* Li/Hf co-doped zinc-blende AlN (2.08% Li and 4.17% Hf, as fractions of cation sites), stress-free, one quasi-random Al45Hf2LiN48 cell: DFT (r2SCAN) (remark: not checked against measurements) lattice constant a 4.399 Å
* niobium nitride (Nb4N3) (I4/mmm), Ag-for-Nb substitution, the lowest of the inequivalent sites: DFT (r2SCAN) Bader charge of Ag 0.03 e, magnetic moment of Ag 0 μB, relaxation volume 3.2 Å³, shortest Ag-N distance 2.39 Å, shortest Ag-Nb distance 2.74 Å
* perovskite superlattice with SrZrO3 and BaZrO3 layered parallel to the (111) plane, 2 and 2 cation planes in turn, stress-free, space group P-1, pseudocubic axes a ≤ b ≤ c: DFT (LDA) (remark: not checked against measurements) lattice constant a 4.088 Å, lattice constant b 4.109 Å, lattice constant c 4.111 Å, volume per formula unit 69.04 Å³, mean bond angle at the anions that join octahedra 161.3 degrees, largest deviation of a cell angle from 90° 0.1 degrees
* CH2CHC* → CHCHC* + H* on the Al-terminated D0₂₃ ZrAl3(110) surface: rev-vdW-DF2 (remark: not checked against measurements) reaction energy (each species adsorbed separately) 0.11 eV
* amorphous oxide of In and Zn in the atomic ratio 1:1, Zn atom (bonded to 4 O; 2.43 Å from the defect) at an O vacancy with one H 2.3 Å away (charge -1; as H on metal; the missing O was bonded to 1 In and 3 Zn; the metals nearest to the vacant site are In at 1.5 Å, Zn at 1.7 Å, Zn at 1.9 Å, Zn at 2.4 Å and Zn at 3.4 Å): DFT (r2SCAN) (remark: such values missed their lab check; a learned potential made the glass; it may ionize in a larger cell; metals trap two of the electrons, and in HSE06 such forms are almost never as stable as charge +1) quadrupole coupling C_Q of ⁶⁷Zn 17.3 MHz, field-gradient asymmetry η 0.87
* outward P diffusion at Mo(111), 1.9 P atoms/nm², from its most stable site 2.15 to 4.3 Å deep to that on the surface: RPBE on rescaled rev-vdW-DF2 geometries (remark: not checked against measurements; run without spin, though it may be magnetic; metastable, as a structure with a displaced host atom lies over 1 eV lower; the saddle leads to a state with a displaced host atom; not the effective barrier, as the route passes a lower minimum that would trap the atom) energy of the saddle point relative to the starting site (without zero-point energy) 0.15 eV
* 4H-SiC, defect pair of a Cl-for-C substitution and an Al-for-Si substitution, 4H polytype, charge 0, on the Si site with 4 C at 1.89 to 1.90 Å and the C site with 4 Si at 1.88 to 1.90 Å: DFT (r2SCAN) Bader charge of C (mean over 3 atoms 2.4 Å from the defect's centre) -2.79 e, Bader charge of Si (mean over 2 atoms 2.8 Å from the defect's centre) 2.71 e, Bader charge of Si (one atom 3.2 Å from the defect's centre, the lower in value of 2 sorts there) 1.95 e, Bader charge of Si (one atom 3.2 Å from the defect's centre, the higher in value of 2 sorts there) 2.75 e, Bader charge of C (mean over 3 atoms 3.3 Å from the defect's centre) -2.73 e, Bader charge of Si (mean over 3 atoms 3.8 Å from the defect's centre) 2.74 e
* SiO2(101) (α-cristobalite, 4.9 single silanols/nm²), band of the Si-O stretch of OH bonded to Si and Zr (one mode per cell) at the reacting site before the step Zr-O-H* + HfCl4 → Zr-O-HfCl3* + HCl (earlier: ZrCl4 binds at O-H and loses Cl as HCl, then H2O replaces the grafted group's Cl with OH, releasing HCl (three times)), 1.6 nm² cell: r2SCAN+rVV10 mean length of the stretching bonds 1.665 Å, Cartesian force constant between the bond's two atoms (along the bond) 20.4 eV/Å²
* (Mg, Si)-codoped w-AlN with Mg on 8.33% and Si on 8.33% of cation sites, (0001) film at 0% biaxial strain, one quasi-random Al40Mg4Si4N48 cell, uniform polarization reversal through the layered hexagonal structure: r2SCAN+rVV10 volume per cation site (at the transition state) 18.44 Å³, c/a ratio (at the transition state) 1.417, computed band gap (at the transition state) 3.86 eV
* cristobalite-like GeSe2 (I-42d), I on Se's site: r2SCAN+rVV10 distance from the I atom to its nearest neighbour, Ge (charge -1) 2.52 Å, displacement of the I atom from the lattice site (charge -1) 0.15 Å
* amorphous HfO2 with 6.7 F atoms/nm², O atom (bonded to O and 2 Hf of the surface) of adsorbed atomic O, coverage 0.84 per nm²: r2SCAN ΔSCF on r2SCAN+rVV10 geometries (remark: its lab check passed, but had no case like this; one small patch, and a learned potential made the glass; the surface is metastable, as it has a lower form; a bond of the surface opens; less sure, as electrons probably drifted into a level that the hole pulls down) core-level O 1s binding energy (from the vacuum level of the adsorbate-free surface, calibrated to one measured line) 537.73 eV, core-level O 1s binding-energy shift (relative to the substrate's own line) 2.10 eV, final-state (screening) part of the O 1s shift (relative to the substrate's own line) 0.33 eV
* titanium silicide (TiSi2) (Cmcm), P bound to the Si vacancy, the lowest of the inequivalent Si sites, P next to 2 Si and 6 Ti: DFT (r2SCAN) shortest P-Si distance 2.36 Å, shortest P-Ti distance 2.57 Å, distance of P from the nearest ideal Si site (a vacated one) 0.12 Å
* loss of one O atom from adsorbed CF3C(O)2CC(CF3)O to the Rh(100) surface, leaving CF3C(O)CC(CF3)O* and O*: optB88-vdW//rev-vdW-DF2 (remark: not checked against measurements) reaction energy (each species adsorbed separately) -0.85 eV
* wurtzite GaN (P63mc), defect pair of a Ga interstitial and a Cd-for-Ga substitution, charge +1, spin 1/2, about Cs symmetry, nucleus: Cd with 3 N at 2.05 to 2.21 Å and 1 Ga at 2.43 Å, part of the defect, 2.43 Å from the atom with the most spin: hybrid DFT (HSE06) (remark: this charge is never the stable one; the isotropic part lacks core polarization) principal ¹¹¹Cd hyperfine value (smallest in size) -4.54 MHz, principal ¹¹¹Cd hyperfine value (middle in size) 35.6 MHz, principal ¹¹¹Cd hyperfine value (largest in size) 35.8 MHz
* Mo3Al (Pm-3n), C trapped at a vacancy of Mo, C next to 4 Mo and 2 Al: DFT (r2SCAN) vibrational energy ħω of C in the fixed host (lowest of three modes) 28 meV, vibrational energy ħω of C in the fixed host (middle of three modes) 44 meV, vibrational energy ħω of C in the fixed host (highest of three modes) 62 meV
* bromellite (BeO), Re-for-Be substitution: hybrid DFT (HSE06) (remark: spin-orbit coupling matters here, and is left out; less sure for a partly filled d or f shell; the host's gap may be too narrow) transition level above valence band (+3/+2) 2.09 eV, transition level below conduction band (+3/+2) 7.48 eV, transition level above valence band (+2/+1) 3.32 eV, transition level below conduction band (+2/+1) 6.24 eV, transition level above valence band (+1/0) 5.33 eV, transition level below conduction band (+1/0) 4.24 eV
* an O vacancy near the interface of orthorhombic HfO2(100) on amorphous Al2O3, 1.9 Å into the amorphous Al2O3 from interface 2, at a site bonded to 3 Al: TASK (remark: one site in one model; not converged with the cell's size; a lower structure may be missing; the same calculation in HSE06 missed its lab check) effective correlation energy U (charge +1) -1.11 eV
* amorphous mixed oxide of indium, gallium and zinc in the atomic proportions 2:3:1, Ga atom (bonded to 4 O at 1.80 to 1.98 Å), defect-free, quenched sample 6: DFT (r2SCAN) (remark: such values missed their lab check; a learned potential made the glass) quadrupole coupling C_Q of ⁷¹Ga 24.8 MHz, field-gradient asymmetry η 0.68
* amorphous Si3N4 bearing fluorine and NH in a rearranged geometry, one impact of a neutral 15 eV Ar atom, incident along the normal, on a line that passes 1.77 Å from H 0.7 Å above the top and 1.30 Å from N at the top, slab at 0 K, depths below the host's highest atom, negative above it: r2SCAN molecular dynamics (remark: one trajectory, not a mean; a learned potential made the glass) distance from the projectile to its nearest atom (at 55.3 fs) 2.28 Å, distance from the projectile to its nearest atom (at 76.3 fs) 2.25 Å, distance from the projectile to its nearest atom (at 118.3 fs) 2.24 Å, distance from the projectile to its nearest atom (at 137.8 fs) 2.17 Å, distance from the projectile to its nearest atom (at 157.3 fs) 2.60 Å, distance from the projectile to its nearest atom (at 196.3 fs) 3.55 Å
* the aqueous cleavage of the Si-H bond of SiH2(OH)-H by HF2⁻, 3 further explicit waters, etchant at 1 mol/L, associative path: ωB97M-V/SMD//B3LYP-D4 (remark: this method missed its lab check) gas-phase electronic part of the Gibbs energy barrier at 25 °C -46.7 kJ/mol, continuum solvation part of the Gibbs energy barrier at 25 °C 51.2 kJ/mol, zero-point part of the Gibbs energy barrier at 25 °C 4.3 kJ/mol, thermal enthalpy part of the Gibbs energy barrier at 25 °C -1.1 kJ/mol, entropic (-TΔS) part of the Gibbs energy barrier at 25 °C 47.0 kJ/mol
* Ti(CH3)Cl3* → Ti(CH3)Cl2* + Cl* over Al-terminated Al3Ti(110) in the presence of 3.6 CH3CH(CH2)CH3 per nm², 1.4 nm² cell: optB88-vdW//rev-vdW-DF2 (remark: the same calculation in rev-vdW-DF2 missed its lab check on clean surfaces' barriers; the barrier may be too high, as the path starts above the reactants' lowest state; DFT didn't follow the whole path) activation barrier from the adsorbed reactant 1.08 eV, energy of the transition state relative to the gas-phase reactant 0.30 eV
* initially unpassivated palladium (111) surface with oxygen adsorbed to an areal density of 1.3 atoms/nm², 0.79 nm² cell: r2SCAN+rVV10 (remark: its electronic state is in doubt; r2SCAN+rVV10's magnetism here may be an artefact) mean Bader charge (added O bonded to 3 Pd, in an fcc hollow) -0.74 e, mean O-Pd bond length (added O bonded to 3 Pd, in an fcc hollow) 1.978 Å
* zinc-blende GaSb (F-43m), Cu on Ga's site, charge -2, no free-carrier scattering, 1e20 defects/cm³: r2SCAN + T-matrix and Boltzmann transport (remark: this method missed its lab check on dopants that give free carriers; the defect's scattering is probably a little low) mean phonon-defect scattering rate (0.5 THz) 0.027 ns⁻¹, mean phonon-defect scattering rate (1 THz) 0.65 ns⁻¹, mean phonon-defect scattering rate (1.5 THz) 5.5 ns⁻¹, mean phonon-defect scattering rate (2 THz) 12 ns⁻¹, mean phonon-defect scattering rate (3 THz) 0.80 ns⁻¹
* reaction Mo((CH3)3CN)2(N(CH3)2)2* → Mo((CH3)3CN)(N(CH3)2)2* + (CH3)3CN* on Si-terminated Mo3Si(110): r2SCAN+rVV10//rev-vdW-DF2 (remark: this method puts whole depositions too far uphill) reaction energy (each species adsorbed separately) -0.62 eV